low quartz (silica), nearest-neighbor H$_{i}$–Ge$_{Si}$ pair, charge 0, spin 1/2, about C1 symmetry, nucleus: O with 1 Si at 1.62 Å and 1 Ge at 1.76 Å, 1.76 Å from the atom with the most spin by HSE06 (remark: this charge is never the stable one) → p-orbital spin population in the atom's PAW sphere 0.099 electrons
beta-silicon nitride, nearest-neighbor V$_{N}$–Ti$_{Si}$ pair, charge -3, spin 1, on the N site with 3 Si at a mean 1.74 Å, about Cs symmetry, nucleus: N with 3 Si at 1.71 to 1.83 Å, 3.76 Å from the atom with the most spin, mean of 2 alike by HSE06 (remark: the ground state is unsure) → p-orbital spin population in the atom's PAW sphere 0.006 electrons
monoclinic hafnia, V$_{O}$, charge -1, spin 1/2, on the O site with 4 Hf at a mean 2.20 Å, about C1 symmetry, nucleus: O with 4 Hf at 2.12 to 2.24 Å, 3.91 Å from the atom with the most spin by HSE06 → p-orbital spin population in the atom's PAW sphere 0.013 electrons